r2SCAN predicts that cadmium telluride (CdTe) (Pnma, #62) has a formation energy from the elements of -0.5 eV per atom. In experiments on CdTe (F-43m), the formation enthalpy is -92.47 kJ/mol.
PBEsol predicts that a neutral Hf vacancy (next to 8 Zn) in Hf4IrZn3 (Pmmm) (32-atom cell, from the pure elements) has an energy of formation of 1.3 eV.
HSE06 gives the (001) facet of alpha-PbCl2-type manganese(II) fluoride (film thickness 3.4 Å) (remark: not the ground state) a net magnetization of 1.7 μB per atom.
LDA predicts that the (010) surface of Ge2STe (P21/m) (10.0 Å film) has a VBM depth below vacuum of 5.1 eV.